DFT results

| Formula | Case | Theory | Remark | Result |
|---|---|---|---|---|
| Ca₂HfO₄ in the Ruddlesden-Popper structure | stress-free, space group Pbca, the ideal Ruddlesden-Popper cell's axes a ≤ b | PBEsol on r²SCAN+rVV10 geometries | this method missed its lab check | electronic dielectric constant along a 4.06; clamped-ion permittivity along the b axis 4.06; clamped-ion dielectric constant in the c direction 4.00 |
| bare anatase TiO2(101) | N atom (in C6H18HfN3; bonded to 2 C and Hf) of the adsorbed product of the step Hf(NMe2)4 → Hf(NMe2)3* + NMe2*, coverage 0.86 per nm² | r²SCAN+rVV10 | the product may have lower forms | nitrogen–carbon bond length 1.45 Å; nitrogen–hafnium bond length 2.04 Å; height along the surface normal, measured from the adsorbate-free slab's topmost heavy atom 3.2 Å |
| alpha-quartz silicon dioxide | Y-for-Si substitution, charge +1, spin 1, about C1 symmetry, nucleus: Si with 4 O at 1.60 to 1.66 Å, 1.66 Å from the atom with the most spin | PBEsol on HSE06 geometries | a lower, rearranged state exists; the isotropic part lacks core polarization | A_iso(²⁹Si) 20.3 MHz; A_dip(²⁹Si) (A∥ = A_iso + 2A_dip) 0.66 MHz |
| F_i in a-In-Ga-Zn-O (In:Ga:Zn = 1:3:6) | site of a twofold-coordinated fluoride anion at charge -1, F–Zn distances of 1.98 and 1.98 Å, Fermi energy at the conduction band edge, with respect to ½F₂ | DD-PBE0 | a learned potential made the glass; not checked against measurements; one site in one model | formation energy at charge -1 -3.75 eV |